Compound & Symmetry & Functional & Formation energy [eV per atom] & experimental value \\
\hline
NaPd & Pm3̄m, cubic & PBE & 0.05 & - \\
lithium calcium phosphate & I4̄, tetragonal & r2SCAN+rVV10 & -2.93 & - \\
silicon pyrophosphate & P6₃/m, hexagonal & r2SCAN & -2.50 & - \\
sodium hexachlorostannate & P3̄1m, trigonal & r2SCAN+rVV10 & -1.61 & - \\
ZnBeTe₂ & Pmn2₁, orthorhombic & r2SCAN+rVV10 & -0.48 & - \\
BaPtP & P2₁/c, monoclinic & r2SCAN & -1.25 & - \\
HfPt₃ & R3̄m, rhombohedral & r2SCAN & -1.14 & HfPt3 (P63/mmc): formation enthalpy -513 kJ/mol, or -1.33 eV/atom (298 K) \\
LaPaIr2 & Pmmn & r2SCAN & -0.92 & - \\
CdGa2S4 & P-4m2 & HSE06+D3 & -0.68 & - \\
BiBrCl₆ & C2, monoclinic & vdW-DF3-opt2 & -0.57 & - \\
ScCu₂P₂ & P3̄m1, trigonal & r2SCAN & -0.77 & - \\
Li₂Cr₂CO₂ & R3̄m, rhombohedral & r2SCAN & -1.40 & - \\